Relaxed structures from a DFT study of Si on C's site near the interface of Al2O3 on 4H-SiC(0001)

They can include metastable forms and reference structures, such as a clean host or a free molecule. Learned potentials proposed many of the starting structures, and made any amorphous part.

A periodic cell (Al50C74H4O81Si76, charge +1, net moment 1 μB), relaxed in r2SCAN:
285
Lattice="11.0974 0 0 -0.4268 11.0892 0 0.2194 0.2714 24.2736" pbc="T T T"
C 8.176 0.783 0.115
C 5.623 9.66 0.128
C 10.281 3.015 0.224
C 7.296 3.713 0.218
C 4.268 4.361 0.177
C 6.516 6.626 0.193
C 0.355 8.182 0.194
C 8.651 8.892 0.241
C 2.539 10.5 0.153
C 0.037 0.057 0.282
C 5.167 1.481 0.296
C 2.186 2.315 0.35
C 1.202 5.112 0.389
C 9.447 5.933 0.428
Si 6.506 0.262 0.793
Si 8.584 2.48 0.801
Si 4.868 6.023 0.787
Si 6.879 8.388 0.77
Si 0.859 9.865 0.845
Si 3.47 1.062 0.939
Si 0.438 1.801 0.881
Si 5.611 3.208 0.851
Si 7.736 5.403 0.905
Si 1.489 6.885 0.878
Si 3.967 9.348 0.859
Si 8.983 10.655 0.851
Si 2.612 4.008 1.011
Si 9.852 7.664 0.99
Si 10.641 4.65 1.066
C 6.46 0.273 2.714
C 8.582 2.494 2.732
C 5.588 3.236 2.75
C 4.726 6.194 2.689
C 6.892 8.416 2.692
C 3.877 9.188 2.734
C 0.906 9.897 2.741
C 9.01 10.642 2.747
C 3.457 1.025 2.791
C 0.478 1.775 2.773
C 2.602 3.99 2.846
C 7.716 5.444 2.787
C 1.725 6.93 2.761
C 9.86 7.677 2.838
C 10.693 4.704 2.89
Si 5.176 7.93 3.335
Si 1.744 0.528 3.405
Si 9.856 1.275 3.397
Si 6.882 1.997 3.376
Si 3.898 2.754 3.431
Si 8.976 4.202 3.449
Si 6.014 4.957 3.4
Si 3.029 5.724 3.406
Si 8.139 7.18 3.409
Si 2.173 8.667 3.38
Si 10.288 9.416 3.407
Si 7.305 10.138 3.374
Si 4.334 10.892 3.404
Si 0.892 3.478 3.467
Si 0.03 6.442 3.469
C 5.166 7.928 5.25
C 1.753 0.532 5.294
C 9.862 1.279 5.294
C 6.873 2.006 5.279
C 3.892 2.751 5.31
C 0.902 3.486 5.336
C 8.993 4.223 5.327
C 6.009 4.973 5.289
C 3.036 5.721 5.296
C 0.046 6.448 5.336
C 8.146 7.19 5.297
C 2.182 8.664 5.279
C 10.293 9.417 5.295
C 7.302 10.14 5.274
C 4.318 10.886 5.289
Si 6.452 0.281 5.919
Si 3.461 1.024 5.927
Si 0.473 1.759 5.94
Si 8.572 2.498 5.938
Si 5.603 3.245 5.926
Si 2.613 3.989 5.938
Si 7.719 5.467 5.934
Si 4.741 6.213 5.923
Si 1.758 6.946 5.941
Si 9.857 7.692 5.932
Si 6.868 8.422 5.92
Si 3.89 9.158 5.915
Si 0.905 9.896 5.926
Si 9.006 10.643 5.921
Si 10.71 4.719 5.954
C 6.444 0.281 7.805
C 3.465 1.03 7.809
C 0.481 1.762 7.821
C 8.571 2.503 7.823
C 5.61 3.256 7.809
C 2.617 3.99 7.82
C 10.716 4.723 7.831
C 7.733 5.476 7.81
C 4.747 6.215 7.812
C 1.76 6.94 7.824
C 9.863 7.696 7.806
C 6.867 8.424 7.809
C 3.888 9.163 7.812
C 0.91 9.891 7.811
C 9.005 10.646 7.806
Si 5.177 1.527 8.435
Si 10.284 2.988 8.447
Si 4.328 4.486 8.444
Si 8.576 8.922 8.448
Si 10.724 11.119 8.439
Si 8.139 0.775 8.452
Si 2.193 2.264 8.451
Si 7.313 3.766 8.462
Si 1.332 5.214 8.461
Si 9.439 5.977 8.451
Si 6.458 6.699 8.465
Si 3.465 7.441 8.46
Si 0.475 8.167 8.455
Si 5.592 9.649 8.469
Si 2.611 10.401 8.457
C 5.18 1.543 10.309
C 10.274 2.98 10.329
C 4.332 4.482 10.337
C 9.46 5.997 10.32
C 8.575 8.933 10.327
C 10.73 11.109 10.321
C 8.118 0.773 10.351
C 2.201 2.274 10.36
C 7.327 3.792 10.372
C 1.334 5.2 10.363
C 6.469 6.697 10.353
C 3.458 7.439 10.361
C 0.488 8.158 10.35
C 5.582 9.643 10.379
C 2.612 10.418 10.367
Si 0.479 1.754 10.912
Si 8.555 2.499 10.91
Si 5.628 3.263 10.925
Si 10.697 4.725 10.947
Si 9.002 10.652 10.923
Si 6.401 0.281 11.001
Si 3.49 1.063 10.973
Si 2.628 3.997 10.952
Si 7.793 5.536 11.045
Si 4.766 6.212 10.956
Si 1.756 6.913 10.974
Si 9.863 7.718 10.971
Si 6.877 8.416 11.012
Si 3.873 9.16 10.981
Si 0.909 9.878 10.961
H 0.517 1.699 12.386
H 4.73 6.184 12.447
O 10.604 4.689 12.531
O 6.165 0.309 12.63
O 8.431 2.458 12.57
O 5.626 3.206 12.596
O 2.78 4.018 12.63
O 1.85 6.872 12.641
O 9.767 7.903 12.625
O 6.925 8.286 12.613
O 3.722 9.261 12.646
O 0.892 9.688 12.61
O 9.104 10.749 12.559
O 3.631 1.163 12.654
O 8.025 5.699 12.678
Al 4.231 10.853 13.51
Al 4.038 2.938 13.563
Al 8.14 7.443 13.572
Al 9.366 4.15 13.66
Al 2.047 8.505 13.683
Al 10.196 9.462 13.694
Al 9.584 1.071 13.766
Al 6.92 2.407 13.776
Al 2.56 5.455 13.92
O 10.341 2.653 14.121
O 10.491 11.143 14.456
O 7.974 1.059 14.608
O 5.158 1.996 14.648
O 7.758 3.803 14.608
O 8.74 8.921 14.626
O 3.954 4.444 14.705
O 2.868 7.119 14.749
O 2.746 10.177 14.678
O 0.519 8.817 14.802
O 2.04 1.684 14.93
O 1.281 4.579 14.95
Al 1.103 11.057 14.935
O 9.775 5.274 15.049
Al 0.718 2.824 15.051
O 5.117 10.587 15.24
O 7.633 6.856 15.252
Al 7.95 5.175 15.741
Al 6.718 11.242 15.811
Al 0.157 5.534 15.957
Al 4.765 1.344 16.245
Al 8.173 8.421 16.229
Al 3.827 9.647 16.162
Al 4.459 4.414 16.388
Al 2.868 7.188 16.511
O 10.937 2.393 16.61
Al 0.407 8.666 16.616
O 0.987 6.928 16.658
O 0.628 10.672 16.695
O 6.24 4.423 16.752
O 4.562 8.017 16.789
O 6.415 1.424 16.916
O 7.43 10.065 16.89
O 2.35 8.905 16.991
O 4.043 2.788 17.067
O 9.737 8.506 17.18
O 3.521 11.117 17.23
O 8.898 5.114 17.329
O 3.264 5.544 17.265
Al 0.235 0.968 17.55
O 0.358 4.695 17.58
Al 6.851 2.998 17.696
Al 10.03 3.593 17.714
O 7.306 7.502 17.728
O 8.531 2.649 18.06
Al 1.902 10.448 18.075
Al 5.619 7.815 18.209
O 1.817 1.176 18.399
Al 1.885 5.109 18.364
Al 8.675 6.543 18.363
Al 3.291 2.159 18.521
O 9.687 11.224 18.568
O 0.628 9.1 18.689
Al 7.15 10.339 18.669
O 5.542 9.562 18.792
Al 9.902 9.16 18.989
O 10.622 2.638 19.198
O 2.395 3.569 19.197
O 4.684 1.373 19.396
Al 9.148 1.496 19.384
O 6.213 3.538 19.365
O 9.873 7.29 19.445
O 7.399 0.832 19.542
O 5.366 6.514 19.528
Al 4.369 10.68 19.498
O 8.187 9.316 19.619
O 1.56 6.25 19.707
O 2.655 10.414 19.729
O 8.148 5.573 19.766
Al 1.546 8.05 19.805
Al 6.48 5.192 19.948
O 3.326 8.127 20.047
Al 1.017 2.801 20.056
Al 5.928 2.143 20.457
Al 9.425 6.28 20.922
O 1.482 1.377 21.044
Al 4.304 7.067 21.009
O 10.212 9.738 20.963
O 9.613 1.223 21.203
O 0.668 4.079 21.213
O 4.614 10.396 21.276
O 1.338 8.833 21.422
Al 8.518 9.197 21.407
Al 2.961 9.54 21.428
Al 11.126 0.307 21.49
Al 1.461 5.698 21.474
O 4.414 2.607 21.586
O 3.382 5.539 21.624
O 8.297 7.405 21.718
O 7.186 2.353 21.805
O 6.45 5.157 21.789
O 10.994 6.763 21.764
O 5.756 7.932 21.787
O 9.23 4.658 22.013
O 7.299 10.388 21.962
Al 2.972 1.478 22.072
Al 8.256 0.965 22.37
Al 5.747 9.657 22.403
Al 7.64 3.964 22.523
Al 6.868 6.805 22.52
O 3.491 8.13 22.528
Al -0.026 8.474 22.509
Al 3.936 4.094 22.587
Al 10.798 4.106 22.724
O 2.748 10.968 22.906
O 0.382 0.343 23.14
O 9.361 9.143 23.114
O 2.601 2.827 23.163
O 1.177 5.17 23.245
H 5.374 1.765 23.476
H 9.717 6.238 23.614
Si 3.569 7.755 24.112

A periodic cell (Al50C74H4O81Si76, charge +1, net moment 1 μB), relaxed in r2SCAN:
285
Lattice="11.0974 0 0 -0.4268 11.0892 0 0.2194 0.2714 24.2736" pbc="T T T"
C 8.192 0.808 0.112
C 10.311 3.08 0.195
C 7.334 3.753 0.203
C 4.322 4.39 0.212
C 6.586 6.66 0.218
C 0.374 8.278 0.191
C 5.65 9.684 0.198
C 0.04 0.109 0.282
C 5.199 1.52 0.331
C 8.646 8.936 0.267
C 2.544 10.641 0.311
C 2.208 2.402 0.358
C 1.236 5.197 0.392
C 9.496 5.991 0.426
Si 6.533 0.299 0.823
Si 8.613 2.518 0.78
Si 4.947 6.075 0.835
Si 6.903 8.42 0.812
Si 3.944 9.471 0.78
Si 0.457 1.859 0.854
Si 5.65 3.248 0.867
Si 7.789 5.445 0.903
Si 1.497 6.988 0.878
Si 0.855 9.946 0.897
Si 8.996 10.698 0.867
Si 3.489 1.182 0.999
Si 2.639 4.082 1.011
Si 9.877 7.73 0.99
Si 10.679 4.708 1.059
C 6.479 0.302 2.73
C 8.605 2.521 2.72
C 4.77 6.207 2.728
C 6.907 8.44 2.717
C 3.867 9.175 2.657
C 3.476 1.084 2.83
C 0.494 1.81 2.756
C 5.622 3.268 2.765
C 2.624 4.033 2.848
C 7.749 5.469 2.789
C 1.734 6.971 2.764
C 9.879 7.714 2.841
C 0.909 9.941 2.773
C 9.02 10.671 2.76
C 10.716 4.736 2.884
Si 5.189 7.948 3.331
Si 1.756 0.572 3.415
Si 9.874 1.306 3.392
Si 6.905 2.027 3.382
Si 3.926 2.804 3.45
Si 9.001 4.228 3.443
Si 6.047 4.984 3.416
Si 3.051 5.763 3.406
Si 8.162 7.203 3.415
Si 2.174 8.697 3.381
Si 10.295 9.447 3.423
Si 7.319 10.163 3.387
Si 4.343 10.916 3.377
Si 0.914 3.512 3.46
Si 0.047 6.475 3.467
C 5.174 7.955 5.246
C 1.762 0.561 5.298
C 9.876 1.303 5.291
C 6.889 2.028 5.282
C 3.911 2.783 5.322
C 0.918 3.51 5.331
C 9.011 4.243 5.323
C 6.032 4.995 5.3
C 3.049 5.747 5.296
C 0.058 6.471 5.335
C 8.16 7.209 5.301
C 2.194 8.69 5.277
C 10.302 9.44 5.304
C 7.315 10.161 5.279
C 4.326 10.896 5.269
Si 6.463 0.3 5.909
Si 3.473 1.048 5.917
Si 0.484 1.785 5.938
Si 8.587 2.52 5.936
Si 5.622 3.269 5.933
Si 2.626 4.016 5.939
Si 10.724 4.74 5.95
Si 7.737 5.486 5.937
Si 4.756 6.234 5.919
Si 1.769 6.968 5.938
Si 9.868 7.712 5.933
Si 6.878 8.442 5.915
Si 3.9 9.176 5.912
Si 0.915 9.921 5.924
Si 9.017 10.666 5.921
C 6.449 0.297 7.794
C 3.474 1.045 7.799
C 0.488 1.779 7.817
C 8.58 2.52 7.82
C 5.62 3.272 7.813
C 2.625 4.008 7.82
C 10.725 4.738 7.827
C 7.744 5.49 7.813
C 4.756 6.23 7.808
C 1.767 6.955 7.82
C 9.87 7.709 7.805
C 6.874 8.438 7.802
C 3.896 9.178 7.806
C 0.917 9.908 7.806
C 9.013 10.663 7.803
Si 8.146 0.791 8.441
Si 5.184 1.542 8.427
Si 2.201 2.278 8.443
Si 10.292 3.003 8.442
Si 4.336 4.501 8.443
Si 0.481 8.182 8.447
Si 8.581 8.935 8.438
Si 2.618 10.415 8.446
Si 10.731 11.135 8.434
Si 7.321 3.779 8.464
Si 1.337 5.228 8.459
Si 9.448 5.988 8.451
Si 6.465 6.713 8.459
Si 3.472 7.454 8.452
Si 5.601 9.665 8.458
C 8.124 0.783 10.338
C 5.181 1.552 10.297
C 10.279 2.987 10.32
C 4.334 4.491 10.337
C 9.463 6 10.32
C 6.47 6.706 10.343
C 3.461 7.446 10.349
C 0.488 8.166 10.339
C 8.576 8.939 10.315
C 2.616 10.425 10.35
C 10.733 11.119 10.316
C 2.205 2.28 10.351
C 7.329 3.797 10.379
C 1.333 5.206 10.362
C 5.589 9.658 10.366
Si 0.482 1.763 10.905
Si 8.563 2.503 10.902
Si 5.626 3.267 10.927
Si 2.629 4.003 10.944
Si 0.913 9.886 10.947
Si 9.003 10.656 10.907
Si 6.409 0.297 10.982
Si 3.492 1.065 10.954
Si 10.695 4.726 10.95
Si 7.789 5.542 11.038
Si 4.768 6.223 10.951
Si 1.755 6.921 10.959
Si 9.862 7.723 10.956
Si 6.877 8.425 11
Si 3.881 9.166 10.957
H 0.511 1.716 12.381
H 4.732 6.196 12.443
O 10.584 4.649 12.535
O 9.085 10.732 12.543
O 6.186 0.357 12.617
O 3.629 1.15 12.635
O 8.453 2.441 12.568
O 5.611 3.184 12.6
O 2.774 4.006 12.625
O 1.83 6.868 12.621
O 9.751 7.894 12.608
O 6.913 8.293 12.599
O 3.755 9.257 12.613
O 0.896 9.693 12.592
O 8 5.704 12.669
Al 8.115 7.421 13.55
Al 4.246 10.836 13.479
Al 4.017 2.889 13.558
Al 6.901 2.339 13.744
Al 9.357 4.08 13.662
Al 2.015 8.473 13.654
Al 10.165 9.432 13.671
Al 9.572 1.036 13.761
Al 2.549 5.403 13.923
O 10.329 2.607 14.172
O 10.483 11.108 14.425
O 7.962 1.016 14.604
O 5.127 1.923 14.642
O 7.728 3.751 14.587
O 8.704 8.903 14.607
O 2.718 10.134 14.607
O 3.927 4.371 14.722
O 2.873 7.064 14.716
O 0.471 8.738 14.738
O 2.045 1.653 14.904
Al 1.099 11.033 14.872
O 1.264 4.529 14.962
O 9.749 5.215 15.049
Al 0.719 2.777 15.078
O 5.136 10.468 15.147
O 7.625 6.815 15.234
Al 7.934 5.123 15.709
Al 6.682 11.172 15.772
Al 0.125 5.472 15.961
Al 3.809 9.588 16.058
Al 8.158 8.375 16.205
Al 4.724 1.325 16.251
Al 4.422 4.352 16.406
Al 2.829 7.133 16.472
Al 0.363 8.596 16.539
O 0.954 6.869 16.612
O 0.604 10.616 16.62
O 11.003 2.348 16.677
O 6.205 4.36 16.752
O 4.523 7.993 16.795
O 2.285 8.838 16.826
O 6.387 1.358 16.904
O 7.365 10 16.883
O 4.011 2.729 17.123
O 9.717 8.476 17.138
O 3.494 11.053 17.098
O 3.244 5.507 17.247
O 8.848 5.015 17.316
Al 0.259 0.868 17.56
O 0.316 4.696 17.627
Al 6.853 2.938 17.675
O 7.292 7.423 17.697
Al 10.031 3.535 17.751
Al 1.922 10.315 17.908
O 8.528 2.577 18.073
Al 5.637 7.794 18.148
Al 8.612 6.426 18.348
O 1.856 0.966 18.443
Al 1.861 5.157 18.377
O 9.652 11.205 18.545
Al 3.23 2.081 18.566
O 0.565 9.099 18.701
Al 7.121 10.327 18.654
O 5.558 9.471 18.872
Al 9.865 9.06 18.961
O 2.333 3.532 19.17
O 10.597 2.65 19.281
O 6.147 3.46 19.342
O 2.833 9.675 19.326
Al 9.165 1.448 19.416
O 9.806 7.208 19.379
O 4.556 1.187 19.494
O 5.285 6.515 19.505
O 7.339 0.812 19.558
O 1.763 6.454 19.629
O 8.148 9.286 19.579
Al 4.323 10.491 19.592
O 8.075 5.52 19.773
Al 6.416 5.122 19.934
Al 1.662 8.386 19.945
Al 0.973 2.9 20.145
Al 5.956 2.037 20.433
Al 9.421 6.333 20.907
Al 4.322 6.886 21.002
O 10.114 9.624 20.952
O 1.526 1.45 21.07
O 9.664 1.075 21.182
O 0.679 4.282 21.176
O 2.951 7.944 21.215
Al 1.56 5.9 21.432
Al 8.429 9.193 21.384
O 4.453 10.318 21.371
Al 10.843 11.25 21.449
O 3.457 5.393 21.543
O 1.243 9.588 21.509
O 4.492 2.581 21.615
O 0.015 7.026 21.643
O 8.202 7.406 21.665
O 7.268 2.352 21.767
O 6.406 5.134 21.785
O 5.57 7.853 21.91
O 7.189 10.366 21.943
O 9.266 4.771 22.011
Al 3.002 1.59 22.104
Al 2.911 9.617 22.057
Al 8.303 0.925 22.364
Al 7.682 3.973 22.501
Al -0.081 8.679 22.501
Al 5.666 9.623 22.508
Al 4.05 4.087 22.619
Al 6.827 6.786 22.553
Al 10.854 4.25 22.727
O 0.283 0.262 23.137
O 9.275 9.131 23.122
O 2.748 11.181 23.073
O 2.628 2.943 23.165
O 1.188 5.334 23.229
H 5.397 1.794 23.511
O 3.751 8.913 23.488
H 9.747 6.31 23.612
Si 3.559 7.304 23.935

A periodic cell (Al50C74H4O81Si76, charge +3, net moment 1 μB), relaxed in r2SCAN:
285
Lattice="11.0974 0 0 -0.4268 11.0892 0 0.2194 0.2714 24.2736" pbc="T T T"
C 8.194 0.812 0.105
C 10.316 3.088 0.19
C 7.329 3.759 0.196
C 4.308 4.398 0.207
C 6.535 6.67 0.215
C 0.411 8.277 0.188
C 5.641 9.687 0.178
C 0.04 0.107 0.273
C 5.194 1.531 0.322
C 2.206 2.404 0.347
C 8.658 8.935 0.257
C 2.547 10.658 0.301
C 1.249 5.213 0.364
C 9.479 5.998 0.416
Si 6.532 0.306 0.81
Si 0.458 1.859 0.848
Si 8.612 2.522 0.776
Si 6.897 8.427 0.808
Si 3.938 9.486 0.776
Si 5.657 3.248 0.865
Si 7.768 5.444 0.901
Si 4.931 6.038 0.873
Si 1.461 6.974 0.944
Si 0.865 9.96 0.902
Si 8.996 10.701 0.862
Si 3.487 1.192 0.997
Si 2.633 4.069 1.012
Si 9.877 7.723 0.989
Si 10.664 4.712 1.055
C 3.861 9.173 2.647
C 6.474 0.304 2.72
C 8.601 2.525 2.714
C 4.755 6.21 2.735
C 6.902 8.444 2.711
C 3.472 1.087 2.827
C 0.49 1.811 2.751
C 5.616 3.272 2.76
C 2.616 4.034 2.846
C 7.74 5.474 2.784
C 1.732 6.971 2.784
C 9.878 7.716 2.837
C 0.907 9.944 2.774
C 9.016 10.673 2.754
C 10.713 4.742 2.877
Si 5.184 7.955 3.331
Si 1.753 0.577 3.415
Si 9.87 1.308 3.388
Si 6.901 2.027 3.377
Si 8.995 4.229 3.439
Si 6.045 4.981 3.421
Si 3.044 5.755 3.422
Si 8.155 7.208 3.411
Si 2.172 8.707 3.387
Si 10.292 9.453 3.421
Si 7.316 10.168 3.381
Si 4.34 10.919 3.372
Si 3.921 2.803 3.45
Si 0.907 3.51 3.459
Si 0.031 6.474 3.48
C 5.168 7.957 5.242
C 1.756 0.564 5.297
C 9.871 1.307 5.287
C 6.883 2.032 5.277
C 3.905 2.786 5.321
C 0.911 3.513 5.33
C 9.006 4.247 5.318
C 6.026 4.998 5.3
C 3.042 5.748 5.302
C 0.051 6.474 5.339
C 8.155 7.213 5.296
C 2.189 8.692 5.278
C 10.297 9.443 5.301
C 7.31 10.165 5.273
C 4.321 10.898 5.263
Si 6.457 0.303 5.904
Si 3.468 1.05 5.916
Si 0.477 1.789 5.938
Si 8.581 2.523 5.933
Si 5.615 3.271 5.932
Si 2.619 4.016 5.943
Si 7.732 5.49 5.935
Si 4.75 6.238 5.921
Si 1.763 6.972 5.942
Si 9.861 7.718 5.933
Si 6.873 8.447 5.91
Si 3.895 9.18 5.911
Si 0.909 9.925 5.924
Si 9.012 10.671 5.918
Si 10.717 4.742 5.952
C 6.446 0.299 7.789
C 3.471 1.046 7.797
C 0.485 1.781 7.816
C 8.576 2.523 7.817
C 5.616 3.274 7.812
C 2.619 4.009 7.822
C 10.72 4.739 7.827
C 7.739 5.492 7.811
C 4.751 6.23 7.806
C 1.762 6.956 7.821
C 9.866 7.712 7.803
C 6.871 8.441 7.797
C 3.892 9.178 7.803
C 0.914 9.91 7.805
C 9.01 10.666 7.799
Si 8.139 0.796 8.443
Si 5.177 1.545 8.429
Si 2.195 2.281 8.448
Si 10.285 3.007 8.446
Si 4.328 4.504 8.448
Si 8.574 8.942 8.44
Si 2.613 10.419 8.449
Si 10.725 11.141 8.437
Si 7.313 3.784 8.469
Si 1.329 5.231 8.465
Si 9.44 5.995 8.453
Si 6.455 6.719 8.459
Si 3.465 7.458 8.456
Si 0.474 8.188 8.451
Si 5.593 9.67 8.457
C 8.122 0.784 10.336
C 5.18 1.551 10.296
C 10.277 2.985 10.321
C 4.331 4.49 10.339
C 9.456 6.004 10.319
C 6.463 6.709 10.337
C 3.459 7.444 10.348
C 0.485 8.166 10.337
C 8.573 8.942 10.312
C 2.616 10.423 10.348
C 10.735 11.12 10.316
C 2.205 2.278 10.352
C 7.324 3.8 10.379
C 1.328 5.204 10.364
C 5.587 9.658 10.357
Si 0.487 1.76 10.915
Si 8.565 2.502 10.916
Si 5.626 3.262 10.943
Si 9.009 10.655 10.919
Si 6.414 0.291 10.991
Si 3.495 1.058 10.965
Si 2.629 3.998 10.958
Si 10.694 4.72 10.959
Si 4.768 6.217 10.962
Si 1.755 6.916 10.97
Si 9.866 7.718 10.967
Si 6.882 8.423 11.007
Si 3.885 9.159 10.967
Si 0.917 9.879 10.958
Si 7.788 5.542 11.05
H 0.518 1.717 12.389
O 10.562 4.655 12.538
H 4.739 6.197 12.451
O 9.087 10.733 12.548
O 6.187 0.347 12.616
O 3.63 1.139 12.636
O 8.45 2.445 12.571
O 5.605 3.176 12.607
O 2.77 4 12.631
O 1.829 6.865 12.623
O 9.749 7.894 12.609
O 6.908 8.3 12.601
O 3.765 9.254 12.613
O 0.902 9.681 12.595
O 7.98 5.725 12.669
Al 4.253 10.827 13.492
Al 4.003 2.871 13.58
Al 8.108 7.427 13.562
Al 9.367 4.062 13.688
Al 2.011 8.46 13.673
Al 10.178 9.421 13.689
Al 9.583 1.024 13.78
Al 6.902 2.341 13.76
Al 2.556 5.395 13.941
O 10.345 2.596 14.169
O 10.507 11.101 14.421
O 7.968 1.013 14.605
O 5.134 1.91 14.644
O 7.735 3.75 14.591
O 8.703 8.907 14.608
O 2.722 10.131 14.608
O 3.93 4.361 14.727
O 2.878 7.058 14.718
O 0.47 8.707 14.741
O 2.071 1.673 14.887
Al 1.121 11.053 14.879
O 1.266 4.532 14.964
Al 0.732 2.781 15.084
O 9.753 5.208 15.059
O 5.144 10.459 15.148
O 7.63 6.815 15.238
Al 7.931 5.123 15.72
Al 6.691 11.164 15.773
Al 0.13 5.474 15.968
Al 3.819 9.584 16.062
Al 8.165 8.373 16.209
Al 4.738 1.32 16.26
Al 4.435 4.349 16.41
Al 2.843 7.13 16.476
Al 0.377 8.588 16.543
O 0.971 6.86 16.63
O 0.622 10.621 16.618
O 11.017 2.341 16.675
O 6.22 4.361 16.748
O 4.533 7.992 16.793
O 2.294 8.836 16.826
O 6.4 1.351 16.907
O 7.373 9.995 16.887
O 4.028 2.725 17.128
O 9.728 8.473 17.134
O 3.508 11.047 17.107
O 3.26 5.504 17.248
O 8.851 5.008 17.325
Al 0.272 0.866 17.566
O 0.321 4.69 17.628
Al 6.868 2.934 17.667
Al 10.039 3.53 17.747
O 7.303 7.421 17.7
Al 1.934 10.312 17.91
O 8.539 2.566 18.069
Al 5.649 7.794 18.14
Al 8.621 6.424 18.349
Al 1.869 5.157 18.364
O 1.869 0.963 18.452
Al 3.242 2.081 18.568
O 9.668 11.195 18.551
O 0.571 9.101 18.699
Al 7.125 10.326 18.653
Al 9.87 9.067 18.944
O 5.568 9.465 18.883
O 2.346 3.535 19.171
O 10.607 2.642 19.276
O 6.157 3.455 19.335
O 2.843 9.658 19.331
Al 9.177 1.444 19.41
O 9.808 7.214 19.384
O 4.562 1.178 19.506
O 5.289 6.513 19.498
O 7.348 0.81 19.568
O 1.777 6.456 19.623
O 8.158 9.289 19.578
Al 4.327 10.483 19.592
O 8.076 5.525 19.781
Al 6.418 5.117 19.92
Al 1.665 8.385 19.938
Al 0.984 2.897 20.134
Al 5.975 2.028 20.418
Al 9.413 6.335 20.902
Al 4.313 6.881 20.972
O 10.125 9.623 20.959
O 1.533 1.451 21.074
O 9.679 1.08 21.184
O 0.684 4.279 21.173
O 2.94 7.928 21.241
Al 1.553 5.899 21.405
Al 8.442 9.19 21.369
O 4.454 10.296 21.382
Al 10.854 11.254 21.44
O 3.455 5.394 21.548
O 1.253 9.59 21.513
O 4.504 2.578 21.614
O 0.014 7.022 21.644
O 8.192 7.408 21.675
O 7.274 2.351 21.767
O 6.395 5.127 21.783
O 5.54 7.847 21.927
O 7.213 10.366 21.942
O 9.264 4.773 22.015
Al 3.013 1.586 22.091
Al 2.916 9.605 22.067
Al 8.315 0.932 22.35
Al 7.68 3.972 22.486
Al 6.81 6.778 22.539
Al -0.078 8.684 22.474
Al 5.698 9.629 22.48
Al 4.061 4.078 22.597
Al 10.85 4.243 22.709
O 9.289 9.123 23.122
O 2.76 11.177 23.073
O -0.128 11.33 23.136
O 2.638 2.939 23.161
O 1.182 5.34 23.227
H 5.392 1.806 23.502
H 9.73 6.315 23.602
O 3.679 8.864 23.555
Si 3.519 7.238 23.87
